DFT results

Task: estimate the r²SCAN+rVV10 result for monoclinic (P21/c) Hf0.5Zr0.5O2 with Sr on 3.12% of the cation sites, compensating vacancies on 1.56% of the O sites and uncompensated vacancies on 3.12% of the O sites (stress-free, one quasi-random Zr16Hf15SrO61 cell) (remark: not checked against measurements).
Answer: Hill bulk modulus, B_H 161 GPa and G_VRH 90 GPa

Task: estimate the r²SCAN+rVV10 result for P21/c Hf0.5Zr0.5O2 with 12.5% of the cations replaced by Y and 6.25% by Mo (fully relaxed, single Hf13Zr13Y4Mo2O64 SQS) (remark: not checked against measurements).
Answer: Hill bulk modulus, B_H 153 GPa and G_VRH 88 GPa

Q: What does DFT (LDA) give for ferroelectric orthorhombic HfO2 (space group Pca21) with 1.56% of the anion sites occupied by N and 1.56% by H (Hf32O62NH supercell, cell shape and volume relaxed to zero stress) (remark: not checked against measurements)?
A: The Hill bulk modulus, B_H is 239 GPa and the G_VRH is 119 GPa.

Task: estimate the DFT (PBEsol) result for polar orthorhombic (Pca21) HfO2 with Y on 6.25% of the cation sites and H on 3.12% of the anion sites (stress-free, one quasi-random Hf30Y2O62H2 cell) (remark: not checked against measurements).
Answer: Hill bulk modulus, B_H 213 GPa and G_VRH 107 GPa

Task: estimate the r²SCAN+rVV10 result for P42/nmc tetragonal HfO2, Tb on 18.8% of cation sites, compensating O vacancies on 4.69% of O sites (fully relaxed, single Hf26Tb6O61 SQS) (remark: not checked against measurements; the tetragonal cell is distorted, and is tetragonal only on average; nearer to cubic than to tetragonal).
Answer: Hill bulk modulus, B_H 217 GPa and G_VRH 75 GPa

Task: estimate the DFT (r2SCAN) result for polar o-Hf0.75Zr0.25O2 with 6.25% of the cations replaced by Si (fully relaxed, single Hf23Zr7Si2O64 SQS) (remark: not checked against measurements; uncertain, as one strain is very soft).
Answer: Hill bulk modulus, B_H 170 GPa and G_VRH 78 GPa

Task: estimate the DFT (LDA) result for polar orthorhombic (Pca21) HfO2 with Sr on 3.12% of the cation sites and Nb on 6.25% of the cation sites (stress-free, one quasi-random Hf29Nb2SrO64 cell) (remark: not checked against measurements).
Answer: Hill bulk modulus, B_H 229 GPa and G_VRH 115 GPa